Simulation summary

## Mg2 S3 Zn1 (space group #71)
DFT (PBE) results
lowest zone-center optical phonon frequency (negative if imaginary): 54.78 cm⁻¹
orientationally averaged electronic relative permittivity ε_r,∞: 6.625

## Al3AsSb2 (space group P3m1)
PET-OMAD-S (machine-learned potential) results
lowest zone-center optical phonon frequency (negative if imaginary): 33.45 cm⁻¹

## Ti4NiCu3Al4 (space group Pm)
PET-OMat-S (machine-learned potential) results
lowest zone-center optical phonon frequency (negative if imaginary): 96.63 cm⁻¹

## NiSi2 (space group Fm-3m), +1.5% shear strain between [001] and [110]
SevenNet-l3i5 (machine-learned potential) results
lowest zone-center optical phonon frequency (negative if imaginary): 261.9 cm⁻¹

## Co3 Ni5 Ru2 (space group #187)
SevenNet-0 (machine-learned potential) results
lowest zone-center optical phonon frequency (negative if imaginary): 32.02 cm⁻¹

## Ge4 Si3 Sn1 (space group #215), (001) biaxial strain, ε_∥ = +2%, ε_⊥ = 0
MACE-MPA-0 (machine-learned potential) results
lowest zone-center optical phonon frequency (negative if imaginary): 79.32 cm⁻¹

## wurtzite ZnTe (space group P63mc)
PET-OMat-S+D3(BJ) (machine-learned potential) results
lowest zone-center optical phonon frequency (negative if imaginary): 31.75 cm⁻¹

## Hf2 O8 Ti1 W1 (space group #6)
PET-OMat-S (machine-learned potential) results
lowest zone-center optical phonon frequency (negative if imaginary): -285.5 cm⁻¹